At the r2SCAN ΔSCF level, an In atom (neighbours O at 2.02, 2.10, 2.12, 2.14 and 2.17 Å; nearest metal Ga at 3.11 Å) in a-In–Ga–Zn–O with cation ratio In:Ga:Zn = 2:1:1 (non-defective cell, melt-quench realization 2) (remark: not checked against measurements; a learned potential made the glass) shows a core-level In 3d binding-energy shift (relative to its element's mean in the defect-free film) of -0.22 eV. According to HSE06 ΔSCF on r2SCAN geometries, an In atom (with a share of the trapped electrons; neighbours O at 2.15, 2.16, 2.22 and 2.31 Å; nearest metal In at 2.82 Å; 2.38 Å from the defect) at interstitial H (charge -1; as a hydroxyl; nearest metals Zn at 2.3 Å, In at 2.4 Å, In at 2.7 Å, In at 2.8 Å and In at 3.0 Å) in a-In–Ga–Zn–O with cation ratio In:Ga:Zn = 3:1:2 (remark: not checked against measurements; a learned potential made the glass; metals trap two of the electrons, and in HSE06 such forms are almost never as stable as charge +1; includes a lasting rearrangement of the glass; without the cell's charged background, about 0.2 eV higher per unit of positive charge) has a core-level In 3d binding-energy shift (relative to its element's mean in the defect-free film) of -0.04 eV. According to LAK ΔSCF on r2SCAN geometries, an In atom (with a share of the trapped electrons; neighbours O at 2.15, 2.19, 2.19 and 2.19 Å; nearest metal Zn at 2.76 Å; 1.76 Å from the defect) at an O vacancy (charge 0; the missing O was bonded to 1 In, 1 Ga and 1 Zn; nearest metals Zn at 1.7 Å, In at 1.8 Å, Ga at 2.4 Å, Zn at 2.9 Å and In at 3.2 Å) in a-In–Ga–Zn–O with cation ratio In:Ga:Zn = 2:1:2 (remark: not checked against measurements; a learned potential made the glass) has a core-level In 3d binding-energy shift (relative to its element's mean in the defect-free film) of -0.61 eV. At the LAK ΔSCF on r2SCAN geometries level, a random atom in low-density non-crystalline InGaZnO4 (mass density 4.75 g/cm³) (pristine structure) (remark: not checked against measurements; a learned potential made the glass) shows a core-level In 3d binding-energy shift (relative to its element's mean in the defect-free film, highest of 16 sites) of 0.40 eV, a scatter (1σ) of the core-level In 3d binding-energy shift (over 16 sites) of 0.26 eV, a core-level O 1s binding-energy shift (relative to its element's mean in the defect-free film, mean over 64 sites) of -0.04 eV, a core-level O 1s binding-energy shift (relative to its element's mean in the defect-free film, lowest of 64 sites) of -0.91 eV, a core-level O 1s binding-energy shift (relative to its element's mean in the defect-free film, highest of 64 sites) of 0.84 eV and a scatter (1σ) of the core-level O 1s binding-energy shift (over 64 sites) of 0.37 eV. According to HSE06 ΔSCF on r2SCAN geometries, an In atom (with a share of the trapped electrons; neighbours O at 2.08, 2.13 and 2.14 Å; nearest metal In at 2.66 Å; 4.4 Å from the defect) at interstitial H (charge -1; as a hydroxyl; nearest metals Zn at 2.2 Å, Zn at 2.3 Å, In at 2.5 Å, Zn at 2.7 Å and Zn at 2.9 Å) in a-In–Ga–Zn–O with cation ratio In:Ga:Zn = 1:1:4 (remark: not checked against measurements; a learned potential made the glass; metals trap two of the electrons, and in HSE06 such forms are almost never as stable as charge +1; includes a lasting rearrangement of the glass; without the cell's charged background, about 0.2 eV higher per unit of positive charge) has a core-level In 3d binding-energy shift (relative to its element's mean in the defect-free film) of -0.29 eV. At the LAK ΔSCF on r2SCAN geometries level, an In atom (with a share of the trapped electrons; neighbours O at 2.10, 2.21, 2.22 and 2.64 Å; nearest metal Zn at 2.60 Å; 1.75 Å from the defect) at an O vacancy holding one H (charge -1; as H on metal; the missing O was bonded to 2 Ga and 1 Zn; nearest metals In at 1.8 Å, Zn at 2.1 Å, Ga at 2.7 Å, In at 3.0 Å and Ga at 3.1 Å) in a-In–Ga–Zn–O with cation ratio In:Ga:Zn = 1:1:2 (remark: not checked against measurements; a learned potential made the glass; it may ionize in a larger cell; metals trap two of the electrons, and in HSE06 such forms are almost never as stable as charge +1; without the cell's charged background, about 0.2 eV higher per unit of positive charge) shows a core-level In 3d binding-energy shift (relative to its element's mean in the defect-free film) of -0.65 eV. At the LAK ΔSCF on r2SCAN geometries level, an In atom (neighbours O at 2.06, 2.16 and 2.20 Å; H at 1.70 Å; nearest metal Zn at 3.02 Å; 1.7 Å from the defect) at an O vacancy holding two H (charge 0; as two H on metals; the missing O was bonded to 3 In and 1 Ga; nearest metals Ga at 1.8 Å, In at 2.3 Å, In at 2.7 Å, In at 2.7 Å and In at 3.4 Å) in a-In–Ga–Zn–O with cation ratio In:Ga:Zn = 3:1:1 (remark: not checked against measurements; a learned potential made the glass) shows a core-level In 3d binding-energy shift (relative to its element's mean in the defect-free film) of -0.10 eV. According to HSE06 ΔSCF on r2SCAN geometries, a Ga–H defect pair (Ga_In–H_i) in cubic indium sesquioxide (charge +1, on the In site with 6 O at 2.13 to 2.23 Å, atom: In with 6 O at 2.16 to 2.21 Å, 2.3 Å from the defect) (remark: such values missed their lab check, which had only other elements) has a core-level In 3d binding-energy shift (relative to the same site in the perfect crystal) of 0.58 eV and a core-level In 3d binding-energy shift (relative to the mean over In's sites in the perfect crystal) of 0.60 eV.